DFT results

We ran PW6B95-D3(BJ)//ωB97X-D3(BJ) on the gas-phase protolysis W(OH)3Br2 + H2O → W(OH)4Br + HBr (remark: the same calculation in ωB97M-V missed its lab check on activation energies; strong spin-orbit coupling is left out) and found that its enthalpy of TS 2 of 2 at 298 K relative to the separated reactants, doublet surface is -2.3 kJ mol⁻¹. We ran PW6B95-D3(BJ)//ωB97X-D3(BJ) on the gas-phase ligand exchange Ni(CH2CHCH2)Cp + SiF4 → NiCpF + SiF3CH2CHCH2 (remark: not checked against measurements) and found that its enthalpy of the activated complex at 298 K relative to the separated-reactant asymptote (triplet route, elementary step 1 of 2) is 91.3 kJ mol⁻¹. We ran PBE0-D3(BJ)//ωB97X-D3(BJ) on gas-phase ligand exchange between WH2(O)F2 and BH3 to form WH3(O)F and BH2F (remark: not checked against measurements) and found that its TS enthalpy at 298 K relative to separated reactants (singlet pathway, step 2 of 2) is -102.1 kJ mol⁻¹. When the gas-phase ligand exchange Cu(dmap)2 + AlH(CH3)2 → CuH(dmap) + Al(dmap)(CH3)2 (dmap: 1-dimethylamino-2-propoxide) is calculated with PW6B95-D3(BJ)//ωB97X-D3(BJ) (remark: not checked against measurements), the enthalpy of TS 2 of 2 at 298 K relative to the separated reactants, doublet surface is -113.4 kJ mol⁻¹. When the gas-phase ligand exchange SiH(CH3)3 + SiCl(CH3)3 → SiHCl(CH3)2 + Si(CH3)4 is calculated with PW6B95-D3(BJ)//ωB97X-D3(BJ) (remark: not checked against measurements), the TS enthalpy at 298 K relative to separated reactants (singlet pathway, step 1 of 2) is 220.3 kJ mol⁻¹. When the gas-phase ligand exchange Ni(CH2CHCH2)Cp + Al(C2H5)3 → Ni(C2H5)Cp + Al(CH2CHCH2)(C2H5)2 is calculated with ωB97M-V//ωB97X-D3(BJ) (remark: not checked against measurements; spin-contaminated), the TS enthalpy at 298 K relative to separated reactants (singlet pathway, step 1 of 2) is 28.3 kJ mol⁻¹. We ran ωB97M-V//ωB97X-D3(BJ) on gas-phase ligand exchange between RhF6 and SiH2I2 to form RhF5I and SiH2FI (remark: not checked against measurements; DFT didn't confirm the whole path) and found that its quartet-path TS enthalpy at 298 K, elementary step 2 of 2, from separated reactants is -218.6 kJ mol⁻¹. When the homogeneous gas-phase reaction of the Sc(N(CH3)2)3 precursor with Si2H6 (silylated product Sc(N(CH3)2)2(SiH3), byproduct SiH3N(CH3)2) is calculated with ωB97M-V//ωB97X-D3(BJ) (remark: not checked against measurements), the TS enthalpy at 298 K relative to separated reactants (singlet pathway, step 1 of 2) is -23.5 kJ mol⁻¹. When the gas-phase ligand exchange Rh(MeCp)(chd) + Al(CH3)3 → Rh(CH3)(chd) + Al(MeCp)(CH3)2 (chd: 1,3-cyclohexadiene) is calculated with ωB97M-V//ωB97X-D3(BJ) (remark: not checked against measurements), the TS enthalpy at 298 K relative to separated reactants (singlet pathway, step 1 of 2) is 58.8 kJ mol⁻¹. When the gas-phase abstraction Ir(acac)(CO)2 + O → Ir(CH3C(O)CHC(CH2)O)(CO)2 + OH (acac: acetylacetonate) is calculated with PW6B95-D3(BJ)//ωB97X-D3(BJ) (remark: the same calculation in ωB97M-V missed its lab check on activation energies), the enthalpy of the activated complex at 298 K relative to the separated-reactant asymptote (triplet route, elementary step 1 of 2) is 8.5 kJ mol⁻¹. When the gas-phase insertion NbF5 + GeH2 → Nb(GeH2F)F4 is calculated with PBE0-D3(BJ)//ωB97X-D3(BJ) (remark: the same calculation in ωB97M-V missed its lab check on activation energies), the TS enthalpy at 298 K relative to separated reactants (singlet pathway, step 2 of 2) is -79.9 kJ mol⁻¹. When gas-phase ligand exchange between TiF4 and SnCl4 to form TiClF3 and SnCl3F is calculated with r2SCAN-D4//ωB97X-D3(BJ) (remark: not checked against measurements), the TS enthalpy at 298 K relative to separated reactants (singlet pathway, step 1 of 2) is 19.0 kJ mol⁻¹.